vdW-DF2 predicts that WO$_2$Cl$_2$ on an otherwise clean Cu(111) surface (coverage 1.14 per nm², intact) (remark: at best metastable, as a reacted form is lower in r2SCAN+rVV10) has a shortest O-Cu bond length between adsorbate and surface of 2.24 Å.